Computed values

Q: What does DFT-PBEsol give for Mg2SeS (P-4m2) (uniaxial ε_[100] = -3%, ε⊥ = 0)?
A: The mean electron effective mass is 0.24 electron masses.

Task: estimate the DFT-HSE06 result for ScO2 (C2/m) (+2.4% isotropic strain within the (001) plane).
Answer: longest distance from O to its first shell of neighbours 2.170 Å and strain normal to the (001) plane -2.296 %

Task: estimate the r²SCAN+D3(BJ) result for HgN6 (P21/c) (+1.5% isotropic strain within the (100) plane) (remark: doubtful).
Answer: mean electron effective mass 7.11 electron masses

Task: estimate the PET-MAD-S 1.6 (machine-learned potential) result for GaV (Cmcm) (remark: without LO-TO splitting).
Answer: highest zone-center phonon frequency 312 cm⁻¹

Q: What does DFT-r2SCAN give for Cs2SiH6 (Fm-3m)?
A: The Poisson's ratio (Hill average) is 0.292, the longitudinal speed of sound in a polycrystal is 3.038 km/s, the transverse speed of sound in a polycrystal is 1.647 km/s and the elastic Debye temperature is 212.0 K.

Q: What does DFT-HSE06 give for Zn3PbSe3Te (Imm2)?
A: The density is 5.818 g/cm³, the mean distance to the nearest neighbour is 2.547 Å, the lattice constant a is 8.241 Å, the lattice constant b is 9.415 Å, the lattice constant c is 11.30 Å and the mean distance from the Pb site to its 4 nearest neighbours is 2.919 Å.

Task: estimate the PET-MAD-S 1.6 (machine-learned potential) result for Zn3CdMgSe5 (Imm2).
Answer: bulk modulus 55 GPa

Task: estimate the DFT-PBEsol result for MoAlF6 (Fm-3m).
Answer: net magnetic moment 0.38 μB per atom